First-principles data

Task: estimate the r2SCAN+rVV10 result for monoclinic SrCaLa2Te4 (P2/m).
Answer: occupied Te 5p band centre relative to EF -3.83 eV